the tetragonal Ag5Zr3(110) surface [#123] (9.4 Å thick layer) was studied in HSE06, where its density of states within about 0.2 eV of the Fermi level equals 0.449 states/eV per atom.

the tetragonal AgGd2Zn(110) surface [#123] (10.1 Å thick layer) was studied in HSE06, where its density of states within about 0.2 eV of the Fermi level equals 0.690 states/eV per atom, its spin polarisation near the Fermi level equals 24.86 % and its largest spin moment on one atom equals 7.380 μB.

orthorhombic BaGa2Ge2 [#63] was studied in HSE06, where its density of states within about 0.2 eV of the Fermi level equals 0.098 states/eV per atom.

Within N12, tetragonal Hf4Ru5Y [#123] is found to have a density of states within about 0.2 eV of the Fermi level of 0.236 states/eV per atom.

the orthorhombic NbPtSi(001) surface [#62] (14.7 Å thick layer) was studied in r²SCAN+rVV10, where its density of states within about 0.2 eV of the Fermi level equals 0.628 states/eV per atom.

the tetragonal GeSY(100) surface [#129] (11.2 Å thick layer) was studied in r²SCAN+D3(BJ), where its density of states within about 0.2 eV of the Fermi level equals 0.362 states/eV per atom.

Within PBEsol+SOC, the (100) surface of Ni3Cu4 [C2/m] (5.4 Å film) is found to have a density of states within about 0.2 eV of the Fermi level of 1.173 states/eV per atom, a largest spin moment on one atom of 0.373 μB and a largest orbital moment on one atom, in size of 0.076 μB.

Within HSE06, the orthorhombic Ni3SbSn2(100) surface [#63] (11.8 Å thick layer) is found to have a density of states within about 0.2 eV of the Fermi level of 0.445 states/eV per atom.

Within HISS, trigonal Ba2MgSn6 [#164] (remark: doubtful) is found to have a density of states within about 0.2 eV of the Fermi level of 0.376 states/eV per atom.

the rhombohedral Mo3Sb2V3(10-10) surface [#155] (6.1 Å thick layer) was studied in r²SCAN+SOC, where its density of states within about 0.2 eV of the Fermi level equals 0.794 states/eV per atom.

Within HSE06, the (100) surface of Mg5In [Amm2] (4.8 Å film) (remark: doubtful) is found to have a density of states within about 0.2 eV of the Fermi level of 0.550 states/eV per atom.

the rhombohedral AlBa2Zn(11-20) surface [#160] (4.5 Å thick layer) was studied in PBEsol (remark: doubtful), where its density of states within about 0.2 eV of the Fermi level equals 1.220 states/eV per atom.